r2SCAN+rVV10//rev-vdW-DF2 gives AlHI adsorbed on the Al/Co termination of CoAl(110) (remark: the same calculation in rev-vdW-DF2 missed its lab check; some starts fell apart, so it may be short-lived; the slab's lower magnetic state isn't used) a formation energy (against Al(s) and HI(g)) of -3.47 eV.

PBEsol ΔSCF on r2SCAN+rVV10 geometries predicts that an N atom (in C6H18HfN3; bonded to 2 C and Hf, and to Mo of the surface) of reacted Hf(NMe2)4 (split into C6H18HfN3 (on Mo and O) and C2H6N (on Mo)) on Mo(110) surface with a 1/2 ML (2×1) oxygen overlayer in threefold sites (adsorbed at an areal density of 0.89/nm²) (remark: not checked against measurements; other products may be lower) has a core-level N 1s binding-energy shift (relative to N bonded to 2 C and Hf in gaseous Hf(NMe2)4, after adding the adsorbate-free surface's work function) of 0.44 eV.